Computed values

Q: What does r2SCAN+rVV10 give for the etch step (*Si)(*SiF)SiF2 + HF(g) → (*Si)SiF3 + *SiHF (HF breaking the Si-Si chain bond; once the site has reacted with 1 F2) on F-covered Si(110) with one adatom bound to each topmost Si (1.25 nm² surface cell)?
A: The d(Si–F) of the new bond in the product is 1.58 Å and the d(Si–H) of the new bond in the product is 1.48 Å.

Task: estimate the r2SCAN+rVV10 result for the etch step (*O)2SiF2 + HF(g) + MeOH(g) → (*O)SiF3 + *OH + CH3OH(g) (HF breaking the Si-O back bond, with MeOH as the proton's relay; once the site has reacted with 1 HF) on amorphous SiO2 with a surface OH concentration of 4.1 × 10¹⁴ cm⁻² (at the Si atom initially bonded to two F (1.57, 1.58 Å) and two O (1.60, 1.61 Å), 1.61 Å bond cleaved, 1.45 nm² surface cell) (remark: one patch of a glass that a learned potential made; one site of one small amorphous model; the surface is metastable, as it has a lower form).
Answer: d(Si–F) of the new bond in the product 1.58 Å and d(O–H) of the new bond in the product 0.97 Å